First-principles data

Task: estimate the r²SCAN+rVV10 result for a Br6 Cr1 Cs2 K1(110) slab (Fm-3m, #225) (15.7 Å thin film).
Answer: calculated band gap 1.90 eV

Q: What does DFT-PBEsol give for Cd1 Mg2 Se3 (Cc, #9)?
A: The hole mass (harmonic mean over directions) is 0.401 m_e.

Task: estimate the DFT (r2SCAN) result for Co3 Ta1 (I4/mmm, #139).
Answer: lattice constant a 3.609 Å and lattice constant c 14.39 Å

Task: estimate the SOGGA result for the V(Al)^0 defect (next to 9 Al and 3 Ni) in Al2 Cu1 Ni1 (Cm, #8) (36-atom simulation cell).
Answer: density of states within about 0.4 eV of the Fermi level 0.557 states/eV per atom

Task: estimate the DFT (r2SCAN) result for Fe4 P2 Sc1 (P42/mnm, #136).
Answer: magnetic moment 1.02 μB per atom

Task: estimate the hybrid DFT (HSE06) result for the (100) surface of LaRuPdSi2 (I-4m2) (10.3 Å film).
Answer: work function 4.01 eV

Task: estimate the DFT (r2SCAN) result for the V(Ga)^0 defect in Co1 Ga1 Rh1 Zn1 (F-43m, #216) (32-atom simulation cell) (remark: doubtful).
Answer: density of states within about 0.4 eV of the Fermi level 0.713 states/eV per atom

Q: What does DFT (r2SCAN) give for the V(Mg)^0 defect (next to 8 Mg, 2 Sc and 2 Zr) in Mg3 Sc1 Zr2 (C2/m, #12) (36-atom simulation cell)?
A: The mean outward shift of the defect site's first shell of neighbours is 0.002 Å and the largest shift of a host atom is 0.061 Å.

Task: estimate the DFT (r2SCAN) result for Hf1 O16 Si4 Ti1 Zr2 (P-4m2, #115).
Answer: hole mass (harmonic mean over directions) 2.253 m_e, median energy of the optical transitions 9.225 eV and energy of mixing from ZrTiSi2O8 and HfZrSi2O8 in the I-4m2 structure 3.186 meV/atom

Task: estimate the EV93 result for a Ba1 Sc1 Sn1(100) slab (P4/nmm, #129) (5.0 Å thin film).
Answer: work function 2.40 eV

Task: estimate the r²SCAN+rVV10 result for the (10-11) surface of SrMg2Cu2Sn2 (R-3m) (11.5 Å film).
Answer: density of states within about 0.2 eV of the Fermi level 0.329 states/eV per atom

Q: What does r²SCAN+rVV10 give for a Mo1 O8 Ti1 V2(100) slab (Cmm2, #35) (9.7 Å thin film)?
A: The magnetic moment is 0.33 μB per atom.

Q: What does r²SCAN+D3(BJ)-ATM give for a sheet of InAlS3 (C2/m) (2 layers)?
A: The electron affinity is 5.14 eV.

Q: What does vdW-DF give for the V(O)^0 defect in Cu3 In1 O2 (Pccm, #49) (24-atom simulation cell)?
A: The density of states within about 0.4 eV of the Fermi level is 0.179 states/eV per atom.

Task: estimate the hybrid DFT (HSE06) result for the Ni(Pd) defect in Ba8 Cu1 Pd3 (R-3m, #166) (on 1 of 6 sublattice sites) (remark: doubtful: it includes the strain energy of another functional's geometry).
Answer: substitution energy 1.67 eV

Q: What does DFT (r2SCAN) give for the B(i)^0 defect in Au1 Sr1 Zn3 (I4mm, #107) (25-atom simulation cell)?
A: The density of states within about 0.4 eV of the Fermi level is 0.430 states/eV per atom.

Q: What does HISS+SOC give for a Bi1 Ga1 O3(001) slab (P21/c, #14) (15.1 Å thin film)?
A: The calculated band gap is 4.36 eV.

Task: estimate the r²SCAN+SOC result for SrCaPdGa (C2).
Answer: density of states within about 0.4 eV of the Fermi level 0.587 states/eV per atom

Task: estimate the DFT (LDA) result for Ag1 Pt6 Zr1 (P4/mmm, #123).
Answer: density of states within about 0.4 eV of the Fermi level 0.784 states/eV per atom

Task: estimate the HISS result for Al2 Ge2 Sr3 (Immm, #71).
Answer: calculated band gap 0.00 eV

Q: What does DFT (r2SCAN) give for the Cu(Ge) defect in a sheet of Ge1 S1 (on 1 of 16 sublattice sites)?
A: The lattice constant a is 3.470 Å, the height between the outermost atoms is 1.671 Å, the mean distance from the doped site to its 3 nearest neighbours is 2.185 Å and the change in area per atom is 0.767 %.

Q: What does hybrid DFT (HSE06) give for the Hf(Zn) defect in chalcopyrite ZnSiAs2 (25% Hf doping) (remark: doubtful: the run may have ended in a false, metastable or unconverged electronic or spin state)?
A: The net spin moment of the cell is 0.250 μB and the largest spin moment on one atom is 0.026 μB.

Q: What does hybrid DFT (HSE06) give for a Co2 Cu1 Sn4(0001) slab (R-3m, #166) (8.7 Å thin film) (remark: doubtful: it includes the strain energy of another functional's geometry)?
A: The surface energy is 0.96 J/m².

Q: What does r²SCAN+SOC give for Au3 In1 Zr4 (P4/mmm, #123)?
A: The density of states within about 0.4 eV of the Fermi level is 0.920 states/eV per atom.